Computed values

| formula | space group | system | method | remark | result |
|---|---|---|---|---|---|
| V2Mo2S4Te3Se | Pm | - | TM | - | density of states within about 0.4 eV of the Fermi level 0.294 states/eV per atom; spin polarisation near the Fermi level -36.20 %; largest spin moment on one atom 0.847 μB |
| Sr4Zn3Si | Pmm2 | - | r2SCAN | - | density of states within about 0.4 eV of the Fermi level 0.691 states/eV per atom |
| Sc3RuCoGa4 | P-6 | - | optPBE-vdW | - | density of states within about 0.4 eV of the Fermi level 0.589 states/eV per atom |
| Sc3Hf5N8 | R-3m | neutral Hf vacancy defect (site 2 of 3), cell size N_atoms = 32 | PBEsol | - | density of states within about 0.4 eV of the Fermi level 0.199 states/eV per atom |
| La2Zn2Al3 | P21/m | neutral Al vacancy defect (9-fold site), cell size N_atoms = 28 | PBEsol | - | density of states within about 0.4 eV of the Fermi level 0.637 states/eV per atom |
| Ta2Sn2S7Se | P3m1 | P atom occupying a S lattice site (site 1 of 7), on 1 of 28 sublattice sites | optPBE-vdW | - | density of states within about 0.4 eV of the Fermi level 0.355 states/eV per atom |
| V3Mo5N8 | P-6m2 | In atom occupying a Mo lattice site (site 1 of 3), dopant: In, 20% | PBEsol | - | density of states within about 0.4 eV of the Fermi level 0.457 states/eV per atom; spin polarisation near the Fermi level 7.53 %; net spin moment of the cell 0.839 μB; largest spin moment on one atom 0.535 μB |
| Sr4Zn | I4/mmm | neutral Sr vacancy defect (13-fold site), cell size N_atoms = 25 | HSE06 | - | density of states within about 0.4 eV of the Fermi level 0.973 states/eV per atom |
| NiV2Se6 | C2/m | - | r²SCAN+rVV10+SOC | - | density of states within about 0.4 eV of the Fermi level 0.306 states/eV per atom |
| Ti2TaNbC3 | R3m | neutral Nb interstitial, 28-atom cell | r2SCAN | doubtful: the cell, or its vacuum, may be too small for this result | density of states within about 0.4 eV of the Fermi level 0.378 states/eV per atom |
| Y3CuGa2Al3 | P31m | - | HSE06 | - | density of states within about 0.4 eV of the Fermi level 0.340 states/eV per atom |
| NiAs-type SnCu | P63/mmc | Pt atom occupying a Sn lattice site, on 1 of 16 sublattice sites | LDA | - | density of states within about 0.4 eV of the Fermi level 0.360 states/eV per atom |
| TiTaCo3Cu | R3m | W atom occupying a Ti lattice site, on 1 of 4 sublattice sites | r2SCAN | - | density of states within about 0.4 eV of the Fermi level 1.203 states/eV per atom |
| HfSnTe4 | P3m1 | Pb atom occupying a Sn lattice site, on 1 of 4 sublattice sites | v2-sregTM | - | density of states within about 0.4 eV of the Fermi level 0.356 states/eV per atom |
| U2Ni2Sn | P4/mbm | Co atom occupying a Ni lattice site, dopant: Co, 12.5% | r2SCAN | - | density of states within about 0.4 eV of the Fermi level 1.270 states/eV per atom; spin polarisation near the Fermi level 37.42 %; net spin moment of the cell 7.404 μB; largest spin moment on one atom 1.052 μB |
| Rh2Al3 | P-3m1 | - | r2SCAN | - | density of states within about 0.4 eV of the Fermi level 0.491 states/eV per atom |